Crystal & Space group & Case & Theory & Remark & Result \\
\hline
tetragonal Ti$_2$TaGe & P4/mmm & (110) facet, 4.7 Å film & DFT (r2SCAN) & - & mean distance to the nearest neighbour 2.692 Å; distance between the film's outermost nuclei 2.841 Å; shortest distance between two atoms 2.663 Å \\
monoclinic Y$_2$NiSi$_2$ & C2/m & - & WC & doubtful: it includes the strain energy of another functional's geometry & formation energy -0.90 eV per atom \\
orthorhombic LiSrAs & Pnma & (010) facet, 9.0 Å film & DFT (r2SCAN) & - & calculated smallest direct gap 1.362 eV \\
trigonal CaMg$_5$As$_4$ & P$\bar{3}$m1 & - & DFT (PBEsol) & - & bulk modulus 55 GPa \\